DFT results

wurtzite copper monochloride (P6_3mc, #186) | AM05 | softest optical mode frequency at q = 0 (negative if unstable) 31.19 1/cm
TaCr5N6 (P-6m2, #187), at p = 3 GPa | DFT (PBE) | relative change in volume ΔV/V0 -0.875 %
NiFe (Cm), -2% biaxial strain in the (001) plane | DFT (PBE) | calculated E_gap 0.0 eV
Sr2SnZrO6 (Pmm2, #25), at p = 12 GPa | rigid-ion Morse (force field) (remark: doubtful) | V/N 13 Å³/atom
Hf2ZrS6, sheet, +2% in-plane biaxial strain | DFT (PBEsol) (remark: doubtful) | conduction-band effective mass 0.49 m_e
Cd3Zn5S8 (P3m1, #156) | DFT (PBE) | calculated E_gap 1.3 eV
ZrNiGe2 (Pmc2_1, #26) | DFT (PBEsol) | formation energy from the elements -0.4 eV per atom
TiSnS2Se2, sheet | rev-vdW-DF2 | electronic density of states near the Fermi level (within about 0.2 eV) 0.234 states/eV per atom
RbCuMnS2 (I-4m2), -1% biaxial strain in the (100) plane | DFT (PBEsol) | hole eff. mass (directional harmonic avg.) 1.152 m_e | highest spin magnetic moment among all atomic sites 3.590 μB | E_strain 1.175 meV atom⁻¹ | average in-plane normal stress (+ tensile, − compressive) -0.888 GPa
La5LuO9 (P3m1, #156) | HSE06@PBE | calculated minimum direct band gap 5.805 eV
AuO2 (gold dioxide) (P4_2/mnm, #136) | DFT-LDA | electronic density of states near the Fermi level (within about 0.2 eV) 0.389 states/eV per atom
rock-salt zirconium(III) nitride, ε_[110] = -2.4%, uniaxial | DFT (PBEsol) (remark: without LO-TO splitting) | ω_max(Γ) 518 1/cm